Computed values

| Formula | Space group | Case | Theory | Remark | Result |
|---|---|---|---|---|---|
| amorphous In-Ga oxide (In:Ga = 1:2) | - | In atom (bonded to 6 O; to 5 O without the defect; 2.55 Å from the defect) at interstitial H (charge -1; as a hydroxyl; nearest metals Ga at 2.5 Å, In at 2.6 Å, Ga at 2.6 Å, In at 2.8 Å and Ga at 2.9 Å) | LAK on r2SCAN geometries | such values missed their lab check, which had only other elements; a learned potential made the glass; metals trap two of the electrons, and in HSE06 such forms are almost never as stable as charge +1; includes a lasting rearrangement of the glass | ¹¹⁵In NQCC (C_Q) 178 MHz |
| amorphous oxide with a metal composition of In:Ga:Zn = 10:1:1 | - | Zn atom (bonded to 5 O at 1.90 to 2.46 Å), quenched structure 1, no defects | HSE06 on r2SCAN geometries | such values missed their lab check; a learned potential made the glass; the sign means little, as η is near 1 | ⁶⁷Zn C_Q 22.3 MHz |
| hydrogen interstitial (H_i) in a-In-Ga-Zn-O with In:Ga:Zn = 4:1:1 | - | charge: -1, H–In bonds: 1.83 Å and 2.01 Å, nearest O to H: 2.30 Å | r2SCAN | a learned potential made the glass; this method's wavenumbers just missed their lab check | highest H vibrational frequency in the harmonic approximation 1430 1/cm; net Bader charge of H -0.43 e |
| CHCHCH on MnP-type RhSi(011), Si-terminated, in the b < a < c axis setting | - | - | RPBE//rev-vdW-DF2 | the same calculation in rev-vdW-DF2 missed its lab check | formation energy relative to CH4(g) and H2(g) 3.97 eV |
| Ca and Zr co-doped wurtzite Al0.75Sc0.25N (4.17% and 4.17% of cation sites, respectively) | - | zero pressure, one Al32Sc12Zr2Ca2N48 SQS | HSE06 | this method missed its lab check | calculated E_gap (counting any defect levels) 4.16 eV |
| unmodified HfO2(-111) in the monoclinic phase | - | ordered monolayer of the thiol C6H6S (R-SH → RS* + H*, R = phenyl, H* on a surface anion), coverage 4.58 molecules nm⁻², 2 per surface cell | rev-vdW-DF2 | protons moved, so the layer isn't quite the equation's product | average number of bonds formed with the substrate 1 per molecule; mean bond length between adsorbate S and surface Hf 2.69 angstrom |
| one Ir atom on free-standing monolayer 1H-MoS2 with two S vacancies, one in each face and as close as they can be, at 2% biaxial tension | - | at the transition state for passing through | r2SCAN+rVV10 | - | distance from the sheet's mid-plane 0.01 angstrom; q_Bader(Ir) -0.73 e; Hirshfeld moment on Ir 0.08 Bohr magnetons; M_tot 1 Bohr magnetons; nearest-neighbour Ir–Mo distance 2.29 angstrom; sheet deformation energy 2.85 eV |
| wurtzite AlN doped with 33.3% Y on the cation sites | - | (0001) thin film under 0% biaxial strain, one quasirandom Al32Y16N48 supercell | r2SCAN+rVV10 | this method missed its lab check | k_t² 13.7 % |
| Hf on Ta's site in amorphous Ta4N5 | - | mean over sites | RPBE on r2SCAN geometries | not checked against measurements; a learned potential made the glass; sites were chosen for an easy hop of the host's atom | energy gained on bringing a Ta vacancy from far away to a neighbouring site 0.15 eV; barrier to jump into a neighbouring Ta vacancy 0.72 eV; vacancy-hop activation energy relative to Ta self-diffusion (migration barrier difference minus binding energy) -0.37 eV |
| gaseous Ta(NtBu)I3 | - | - | PBE0-D3(BJ) | - | permanent dipole moment 2.13 D; HOMO eigenvalue -7.40 eV; calculated H-L gap 4.87 eV; zero-point vibrational energy (ZPVE) 337.6 kJ mol⁻¹; entropy at 298 K and standard pressure 523 J/(mol K); harmonic ν̃ of the most intense IR band 1339 1/cm |
| amorphous Al2O3 with 7.2 OH per nm² | - | reaction [C2H5S2]* + MoO2Cl2 → Cl* + [C2H5S2]MoO2Cl at a full inhibitor layer of 1,2-ethanedithiol (bound by ethanedithiol + OH* → C2H5S2* + H2O; 2.7 per nm²), 1.11 nm² cell | rev-vdW-DF2//r2SCAN+rVV10 | not checked against measurements; an unconfirmed saddle; one patch of a glass that a learned potential made; the slab has a lower form | TS energy relative to separated reactants -0.45 eV; barrier height measured from the adsorbed state 0.45 eV |
| Ru(tmm) adsorbed on Al-terminated RuAl(100) | - | tmm: trimethylenemethane | r2SCAN+rVV10//rev-vdW-DF2 | the same calculation in rev-vdW-DF2 missed its lab check | formation energy E_f with respect to solid ruthenium and gaseous CH4 and H2 4.54 eV |
| SiI4 adsorbed on TiN(111), with a full layer of NH in the places of the next N | - | coverage 1.08 per nm², intact | r2SCAN+rVV10 | an idealized termination | adsorbate net charge from Bader analysis -0.32 e; adsorbate-induced work function change 1.55 eV |
| Cu2O | Pn-3m | interstitial Li | HSE06 | a lower state may be missing; the carriers may be the host's own; a further charge may be stable; this method missed its lab check | most positive thermodynamically stable charge state 1 e; lowest stable charge state 0.00 e |
| Mg at the Σ3 (112)[1-10] symmetric tilt grain boundary in fcc Rh | - | one solute atom per 0.71 nm² | r2SCAN | this method missed its lab check | lowest segregation energy, referenced to a substitutional site in bulk Rh (negative values favour segregation) -0.17 eV |
| Mo(110), with half a layer of O in threefold hollows (2×1) | - | C atom (in C3H9Si; bonded to 3 H and Si; one of 3 alike) of reacted SiMe3Cl (split into C3H9Si (on O) and Cl (on Mo)), coverage 0.89 per nm² | r2SCAN on r2SCAN+rVV10 geometries | other products may be lower | Bader atomic charge q(C) in the electronic ground state -0.78 e; Q_Bader of C (final state, incl. core-hole charge) -1.44 e; Bader electrons gained by the adsorbate upon core-hole creation (overestimates the charge transfer) 0.25; range of initial-state C 1s core-level shifts among like atoms (max − min) 0.15 eV |
| the reaction Al(N(CH3)2)2(Cp)* → Al(N(CH3)2)2* + (Cp)* on Al/Sc-terminated Al3Sc(111) | - | - | r2SCAN+rVV10//rev-vdW-DF2 | this method puts whole depositions too far uphill | surface reaction energy ΔE, each adsorbate in its own cell -0.86 eV |
| hafnium beryllium silicide HfBeSi | P6_3/mmc | r2SCAN-relaxed structure | LAK + Boltzmann transport with a constant mean free path | not checked against measurements | orbital magnetoresistance with the field perpendicular to the current (three-axis average, field × mean free path = 100 T nm) 9.3 %; orbital magnetoresistance with the field perpendicular to the current (three-axis average, field × mean free path = 1000 T nm) 170 %; relative resistivity change from orbital motion in a longitudinal magnetic field, averaged over three axes at Bℓ = 100 T nm 6.2 %; relative resistivity change from orbital motion in a longitudinal magnetic field, averaged over three axes at Bℓ = 1000 T nm 64 % |
| wurtzite ZnO with Li on 8.33% of the cation sites and compensating vacancies on 4.17% of the O sites | - | stress-free, one quasi-random Zn44Li4O46 cell | HSE06 | this method missed its lab check | calculated E_gap (counting any defect levels) 2.50 eV |
| a-InGaO (In:Ga = 1:5) | - | H atom (of a hydroxyl; nearest O at 0.973 and 2.00 Å; its O has Ga at 1.88 Å (which has 4 O), In at 2.14 Å (6 O)) at interstitial H (charge +1; as a hydroxyl; nearest metals Ga at 2.4 Å, Ga at 2.6 Å, In at 2.7 Å, Ga at 2.9 Å and Ga at 3.6 Å) | LAK on r2SCAN geometries | such values missed their lab check, which had only other elements; a learned potential made the glass | electric quadrupole coupling constant C_Q of the ²H nucleus 0.269 MHz; η (EFG) 0.06 |
| NiAl intermetallic | Pm-3m | freestanding 0.72-nm-thick (100)-oriented thin film, 5 atomic layers thick, Al-terminated top and bottom, top side covered with 6.1 ordered F adatoms per nm², current in the [011] direction at 300 K | PBEsol on rescaled r2SCAN geometries | not checked against measurements | ballistic conductance per unit width G/W 7.87 G₀/nm; ballistic Landauer conductance per cross-sectional area G/A 0.852 ×10¹⁵ S/m²; ratio of ballistic conductance per cross-sectional area to that of the bulk 0.826; σ/σ_bulk in the constant relaxation time approximation with τ = τ_bulk 0.873 |
| lead telluride PbTe | Fm-3m | mode I cleavage on (110), separated between two adjacent mixed Pb–Te layers, originally 2.31 Å apart | r2SCAN | on a k-mesh that may miss the band edges | calculated energy gap Eg with the separation across the cleavage plane rigidly increased by 0.15 Å 1.10 eV; calculated energy gap Eg with the separation across the cleavage plane rigidly increased by 0.3 Å 1.08 eV; calculated energy gap Eg with the separation across the cleavage plane rigidly increased by 0.45 Å 1.05 eV; calculated energy gap Eg with the separation across the cleavage plane rigidly increased by 0.6 Å 1.01 eV; calculated energy gap Eg with the separation across the cleavage plane rigidly increased by 0.66 Å 0.99 eV; calculated energy gap Eg with the separation across the cleavage plane rigidly increased by 0.8 Å 0.94 eV |
| single interstitial Li atom in a-Al2SiO5 | - | charge q = +1, average of all cells | DD-PBE0 on r2SCAN geometries | not checked against measurements; a learned potential made the glass | migration barrier over 10 Å from the lowest-energy site 1.45 eV |
| NaAg2 | Fd-3m | r2SCAN structure | r2SCAN | - | Fermi velocity averaged over the Fermi surface 10.4 ×10⁵ m/s |
| amorphous oxide with a metal composition of In:Ga:Zn = 1:3:6 | - | Ga atom (neighbours O at 1.80, 1.83, 1.88 and 1.90 Å; nearest metal Zn at 3.11 Å; 4.53 Å from the defect) at an O vacancy (charge +1; the missing O was bonded to 1 Ga and 3 Zn; nearest metals Zn at 1.7 Å, Zn at 2.0 Å, Zn at 2.6 Å, Ga at 2.7 Å and Ga at 3.4 Å) | HSE06 on r2SCAN geometries | a learned potential made the glass; this form is never the stable one in HSE06 | atomic s spin population ρs in the PAW sphere 0.002 electrons; spin-up minus spin-down p occupancy of the atom's PAW sphere 0.003 electrons; d spin density integrated over the atom's PAW sphere 0.001 electrons |
| the reaction CH3CH2OH* + F* → CH3CH2O* + HF* on W(110) | - | - | harmonic transition-state theory on optB88-vdW//rev-vdW-DF2 | the same calculation in rev-vdW-DF2 missed its lab check on barriers | base-10 logarithm of the per-site reverse rate constant in s⁻¹ at 300 °C and unit coverages 10.4 |
| P replacing Si at the coincidence-lattice interface between Ru(0001) and Si-terminated CoSi2(111) | - | area per solute 0.86 nm², surface cell ratio 7:13, relative rotation 5.2°, residual Ru strain 2% / 2% | RPBE | not checked against measurements; an idealized interface, with no sites tried inside the Ru | E_seg,min (from a substitutional site in bulk CoSi2, negative if bound) -0.41 eV |
| vacancy-compensated Sr-doped Hf0.5Zr0.5O2 (monoclinic, P21/c) with 6.25% Sr on cation sites and 3.12% vacancies on O sites | - | on a (001) polar-phase template at -2% epitaxial strain, in its own energetically favored orientation, one Hf15Zr15Sr2O62 quasirandom configuration | PBEsol | not checked against measurements | mean strain-clamped static permittivity, electronic plus ionic 18.8; clamped out-of-plane static dielectric constant with the long axis normal to the film and the 2-fold axis in-plane 16.3; average high-frequency dielectric constant ε∞ 5.06; ε_min^S (static, smallest principal value) 15.9; middle principal static relative permittivity at fixed strain 19.7; largest principal low-frequency dielectric constant, clamped (fixed strain) 20.9 |
| c-Si | - | complex formed by a substitutional Se impurity and a substitutional Se impurity, M_tot = 1 μ_B at q = +1, M_tot = 0 μ_B at q = 0 | HISS | depends on the cell's size; from an extrapolated curve; such barriers missed their lab check, and real ones can be far lower | classical electron capture barrier at charge +1 from the configuration coordinate diagram 0.36 eV |
| a-GaZnO (Ga:Zn = 1:5) | - | O atom (bonded to 4 Zn; 3.26 Å from the defect) at an O vacancy (charge +2; the missing O was bonded to 1 Ga and 3 Zn; nearest metals Zn at 2.3 Å, Zn at 2.4 Å, Ga at 2.7 Å, Zn at 2.7 Å and Zn at 3.2 Å) | HSE06 on r2SCAN geometries | such values missed their lab check; a learned potential made the glass | ¹⁷O NMR quadrupolar coupling parameter C_Q -1.90 MHz |
| TiAl intermetallic | P4/mmm | L10 structure, in tension along [001], other stresses relaxed | r2SCAN | - | Young's modulus E in the linear elastic regime 130 GPa |
| reaction Mo((CH3)3CN)(NH3)* → Mo((CH3)3CNH)(NH2)* on Mo/N-terminated β-Mo2N(001) | - | - | optB88-vdW//rev-vdW-DF2 | this method puts whole depositions too far uphill; the program warned about an electronic state | surface reaction energy ΔE, each adsorbate in its own cell -0.99 eV |